Simulation summary

r2SCAN+D3(BJ) run on ordered Sn0.5Si0.5S0.25Se1.75 (space group P1, #1) (remark: doubtful: it includes the strain energy of another functional's geometry) finished: ΔE_mix vs. C2 Sn4SSe7 and C2 Si4SSe7 = -13.88 meV per atom